Computed values

| formula | symmetry | method | remark | ΔH_mix relative to RhCu8 (I4/mmm) and RhAg8 (I4/mmm) [meV atom⁻¹] |
|---|---|---|---|---|
| Ag4 Cu4 Rh1 | No. 139 | LDA | doubtful: it includes the strain energy of another functional's geometry | 92.85 |